DFT results

- KRb2F3 (space group I4/mmm, tetragonal): SevenNet-l3i5 (machine-learned potential) (remark: without LO-TO splitting) top optical phonon 241 cm-1
- Cu4BP (space group P4/mmm, tetragonal), on the lattice of Ni4BP: LDA calculated band gap 0.00 eV
- ordered Al0.25Ga0.75P (space group Amm2, orthorhombic): r2SCAN mean electronic relative permittivity 8.442, long-wavelength refractive index (mean over directions) 2.905
- Hf2ZrS4Se2 (space group Cm, monoclinic): MACE-MPA-0+D3(BJ) (machine-learned potential) shear modulus (Hill average) 24.83 GPa, Young's modulus (Hill average) 61.56 GPa, highest zone-centre vibration of the computed cell 312.6 cm⁻¹, energy of mixing from Hf3S4Se2 and Zr3S4Se2 in the P31m structure -0.384 meV/atom, Poisson's ratio (Hill average) 0.239
- Ga5As3Se3 (space group Pmm2, orthorhombic): r2SCAN hole mass (harmonic mean over directions) 0.665 m_e
- Sb2S3 (antimony sulfide) (space group Pmn21, orthorhombic): optB88-vdW (remark: without LO-TO splitting) top optical phonon 300 cm-1
- TiSiO4 (space group F-43m), +1.5% biaxial strain in the (001) plane: MACE-MPA-0 (machine-learned potential) volume 21.0 Å³/atom
- GaAl2BAs4 (space group Pm, monoclinic): optPBE-vdW energy of formation -0.26 eV/atom
- ordered CaHf0.5Zr0.5Sb0.5P1.5 (space group Pm, monoclinic): PET-MAD-S 1.6 (machine-learned potential) energy of formation -1.30 eV/atom
- LaNi3Ag2 (space group Cmmm), on the lattice of LaNi3Cu2: LDA density of states within about 0.2 eV of the Fermi level 0.539 states/eV per atom
- CaLaAuGa (space group F-43m): HSE06 lowest optical phonon at the zone centre (negative if imaginary) 57.57 cm⁻¹
- PbSc2SnO6 (space group R3, rhombohedral): HSE06 energy of formation -2.49 eV/atom
- TiNiSi2 (space group P4/nmm, tetragonal): PBEsol energy of formation -0.68 eV/atom
- ordered AlP0.5As0.375Sb0.125 (space group P3m1, trigonal), -2.25% uniaxial strain along [11-20]: SevenNet-0 (machine-learned potential) volume 22.5 Å³/atom
- ordered Bi2Te0.5Se2.5 (space group Cm, monoclinic): LDA volume 28.3 Å³/atom
- SnGeSi2O8 (space group Immm): MS0 volume 9.3 Å³/atom
- ilmenite CdSnO3 (space group R-3), -2.4% biaxial strain in the (10-10) plane: r2SCAN energy relative to the unstrained cell 10.44 meV/atom, mean in-plane stress, positive in tension -5.423 GPa
- ordered Hg0.4Zn0.6S0.4Te0.6 (space group Imm2, orthorhombic): BEEF-vdW volume 28.9 Å³/atom
- Hf2TaW2N5 (space group P3m1): HSE06 density of states within about 0.2 eV of the Fermi level 0.231 states/eV per atom
- ZrAuZn (space group P63/mmc): PBEsol bulk modulus 138 GPa
- CrGe (chromium monogermanide) (space group P213, cubic), +1.5% biaxial strain in the (001) plane: HSE06 calculated band gap 0.00 eV
- BaCd5 (space group P6/mmm): r2SCAN volume 26.4 Å³/atom
- In2Si2O7 (space group C2/m), +2% uniaxial strain along [001]: HSE06+BSE refractive index at 589 nm with excitons 1.888
- RbLiPtF6 (space group P312, trigonal): PBEsol (remark: without LO-TO splitting) top optical phonon 582 cm-1